Computed values

According to DFT (r2SCAN), ScAlN2 [P4/nmm] (remark: doubtful: two programs disagree under PBEsol) has a wavenumber of the lowest-lying optical phonon at the Brillouin zone centre (negative if imaginary) of 95.52 1/cm. At the SevenNet-0 (machine-learned potential) level, BaPdBiO6 [P312] shows a wavenumber of the lowest-lying optical phonon at the Brillouin zone centre (negative if imaginary) of 87.80 1/cm. At the vdW-DF2 level, AcMgSiBr [R3̄m] (on the lattice of MgAcGeBr) shows a wavenumber of the lowest-lying optical phonon at the Brillouin zone centre (negative if imaginary) of 33.56 1/cm. At the hybrid DFT (HSE06) level, Sc₆Mg₂NO [Fm3̄m] shows a wavenumber of the lowest-lying optical phonon at the Brillouin zone centre (negative if imaginary) of 93.82 1/cm. According to DFT (r2SCAN), magnesium cobalt phosphide (MgCo₂P₂) [I4/mmm] has a wavenumber of the lowest-lying optical phonon at the Brillouin zone centre (negative if imaginary) of 177.4 1/cm. At the DFT (r2SCAN) level, Al₂Ga₂B₃P₇ [I4̄m2] shows a wavenumber of the lowest-lying optical phonon at the Brillouin zone centre (negative if imaginary) of 80.80 1/cm, a lattice thermal conductivity at 300 K, averaged over x, y and z of 46.66 W/m·K, a basal-plane (⊥ c) lattice thermal conductivity at T = 300 K of 57.55 W/m·K and an average lattice thermal conductivity of the isotopically pure crystal at 300 K of 48.92 W/m·K. At the PET-MAD-S 1.6 (machine-learned potential) level, intermetallic NaMgAu₂In₂ [P3̄m1] shows a wavenumber of the lowest-lying optical phonon at the Brillouin zone centre (negative if imaginary) of 39.75 1/cm. According to DFT (PBEsol), B₂PAs [Pmc2₁] has a wavenumber of the lowest-lying optical phonon at the Brillouin zone centre (negative if imaginary) of 137.6 1/cm. According to r²SCAN+D3(BJ)-ATM, InKC₂O₆ [R3̄] has a wavenumber of the lowest-lying optical phonon at the Brillouin zone centre (negative if imaginary) of 107.5 1/cm, a relative permittivity ε_r (electronic contribution, averaged over directions) of 2.623, a long-wavelength refractive index n_∞ averaged over polarisation directions of 1.620 and a birefringence n_∥ − n_⊥ relative to the optic axis of -0.221. According to DFT (PBEsol), Al₂CO [R3̄m] (+3% biaxial strain in the (11-20) plane, other dimensions held) has a wavenumber of the lowest-lying optical phonon at the Brillouin zone centre (negative if imaginary) of 132.5 1/cm. At the DFT (r2SCAN) level, intermetallic Ba₁₀CaLa [I4/mmm] (+2% biaxial strain in the (100) plane) shows a wavenumber of the lowest-lying optical phonon at the Brillouin zone centre (negative if imaginary) of 25.94 1/cm. According to SevenNet-l3i5 (machine-learned potential), rubidium palladium fluoride (Rb₂PdF₅) [P4/mmm] (+2.4% biaxial strain in the (100) plane) has a wavenumber of the lowest-lying optical phonon at the Brillouin zone centre (negative if imaginary) of 30.30 1/cm.